At the r²SCAN level, CrVO4-type VInO4 shows a mean linear thermal expansivity at 1000 K of 6.5 ×10⁻⁶ K⁻¹ and a mean linear thermal expansivity at 1300 K of 6.6 ×10⁻⁶ K⁻¹.
At the HSE06 level, Co3VSe2S2 (Cmm2) shows an ion-clamped dielectric constant of 13.3, a n of 3.65, a birefringence δ of 0.994, a below-gap reflectance of 0.325 and an αe of 30.1 Å³ per formula unit.